Simulation summary

Formula; Symmetry; System; Method; ΔE relative to the Imm2 ordered structure (29% unlike pairs) [meV atom⁻¹]
In7P5As2; Imm2; Imm2 order with 43% unlike pairs; PBE+D3; 0.065